DFT results

r2SCAN run on YScSb2(001) (space group Pmmn), 8.4-Å-thick slab finished: surface formation energy = 1.09 J m⁻²
PBEsol run on MgPd5Ga2 (space group I4/mmm), Vac_{Pd}[0] center (next to 4 Ga, 2 Mg and 6 Pd), 32-atom supercell, referenced to the pure elements finished: energy of formation = 1.63 eV
r2SCAN run on Ni7Cu2 (space group P-62m) finished: ΔE_f = 0.10 eV per atom
HSE06 run on InGa4Sb5(100) (space group Imm2), 6.6-Å-thick slab finished: computed energy gap = 0.61 eV
HSE06 run on Pb4Sn3S7 (space group Cm), Sn_{Pb}[0] center (site 3 of 4), 42-atom supercell, referenced to the pure elements (remark: doubtful: it includes the strain energy of another functional's geometry) finished: energy of formation = 0.46 eV
r2SCAN run on NaCl-type ThN(001), 12.8-Å-thick slab finished: workfunction = 1.91 eV [experimental value: ThN (Fm-3m): work function 3.1 eV]
rVV10 run on Hf2ZrS3Se3 (space group P31m), 2D form, thickness 1 layer finished: electron effective mass = 0.42 m0
PBEsol run on Rb2CaCdF6 (space group Fm-3m), Hg substituting for Cd, 1 in 4 finished: substitutional energy = 2.43 eV
r2SCAN run on wakefieldite (YVO4), W_{V} center, substituted fraction x = 1/6 (remark: doubtful: two programs disagree under PBEsol) finished: mean distance between the dopant and its 4 nearest neighbours = 1.783 Å
PBEsol run on c-TiS2, Ir_{Ti} center, substituted fraction x = 1/16 finished: substitutional energy = 3.12 eV
optB88-vdW run on KAu2PSe4 (space group I222), Ge substituting for P, 1 in 4 finished: computed maximum gap around the Fermi energy = 0.604 eV, computed gap between the highest occupied and lowest unoccupied levels = 0.000 eV
MACE-MPA-0 (machine-learned potential) run on NbFe4B2 (space group Cmmm) (remark: doubtful: it relaxed to a cell whose proportions differ from the given one's by over 8%) finished: mean atomic volume = 10.2 Å3/atom
LDA run on Mg2Ni3As (space group R-3m), As_{Ni}[0] center, 24-atom supercell, referenced to the pure elements (remark: doubtful: it includes the strain energy of another functional's geometry) finished: energy of formation = 0.93 eV
PBEsol run on LaHfNbN3 (space group P2_1/m), Vac_{Nb}[0] center, 24-atom supercell, referenced to the pure elements finished: energy of formation = 3.47 eV
r2SCAN+D3(BJ)-ATM run on TaAgS2 (space group P6_3/mmc) (remark: doubtful: it includes the strain energy of another functional's geometry) finished: ΔE_f = -0.96 eV per atom
HSE06 run on Sr3Pd (space group Cmcm), Hf_{Sr} center (14-fold site), substituted fraction x = 1/18 finished: DOS near E_F (about ±0.4 eV) = 0.715 states/eV per atom
PET-MAD-S 1.6 (machine-learned potential) run on Ti4W (space group P2_1/m) (remark: without LO-TO splitting) finished: highest phonon wavenumber at q = 0 (without LO–TO splitting) = 271 cm^-1
MS-B86bl run on Ta9Pd25Si2 (space group Cm), close pair (remark: doubtful: it includes the strain energy of another functional's geometry) finished: pairwise interaction energy ΔE_int (positive = repulsive) = 0.947 eV
HSE06 run on Ca2MgO3(001) (space group Immm), 14.6-Å-thick slab finished: ionization energy = 4.10 eV
HSE06 run on α-NiMoO4, In_{Ni} center (site 2 of 2), substituted fraction x = 1/4 finished: computed maximum gap around the Fermi energy = 3.170 eV, computed gap between the highest occupied and lowest unoccupied levels = 0.000 eV, total spin moment per cell = 5 μB, max. atomic spin moment m_s = 1.749 μB [experimental value: undoped NiMoO4 (C2/m): band gap 2.2 eV]
MACE-MPA-0+D3(BJ) (machine-learned potential) run on Ba2AuN (space group R-3m) finished: elastic stiffness c44 = 22.84 GPa, VRH Poisson's ratio = 0.310, longitudinal sound velocity v_l (polycrystalline) = 2.978 km s⁻¹, transverse elastic wave velocity in the polycrystal = 1.561 km s⁻¹, Θ_D (elastic) = 171.8 K
BLYP run on Sc4AsBi3 (space group Cmmm), Vac_{Bi}[0] center (site 1 of 2), 32-atom host supercell finished: DOS near E_F (about ±0.4 eV) = 0.457 states/eV per atom
r2SCAN+rVV10 run on Cr2NiB2 (space group P4/mbm), C substituting for B, 1 in 16 finished: substitutional energy = 1.39 eV
r2SCAN+D3(BJ) run on ReTe2 (space group P-1) finished: mean atomic volume = 25.8 Å3/atom
PBEsol run on Ru4NiSi5(100) (space group C2/m), 17.6-Å-thick slab finished: DOS near E_F (about ±0.2 eV) = 0.511 states/eV per atom
r2SCAN run on Ca4Cu (space group P-1), Vac_{Ca}[0] center (7-fold site), 30-atom host supercell (remark: doubtful: the result may have an error that comes from the set-up or the analysis) finished: avg. 1NN radial relaxation around the defect (+ outward, − inward) = 0.204 Å
r2SCAN+rVV10 run on Re3S3Se2Te (space group Cm) finished: Re–neighbour distance averaged over the 6 closest atoms = 2.495 Å
r2SCAN run on Sc3Ru3Ge2Si (space group P-62m), (10-10) surface, 12.0 Å film finished: workfunction = 4.02 eV
PBEsol run on BaGaAlTe4(100) (space group P4/nbm), 4.2-Å-thick slab finished: electron affinity (EA) = 3.44 eV
HISS run on Hg3Zn2Te5(100) (space group C2), 20.0-Å-thick slab finished: ionization energy = 5.94 eV
r2SCAN+rVV10 run on Ta2Cr(001) (space group I4/mmm), 19.3-Å-thick slab finished: computed energy gap = 0.00 eV
HSE06 run on Sr2PAt (space group R-3m), At_{Sr}[0] center, 28-atom host supercell (remark: doubtful) finished: computed maximum gap around the Fermi energy = 0.852 eV, computed gap between the highest occupied and lowest unoccupied levels = 0.852 eV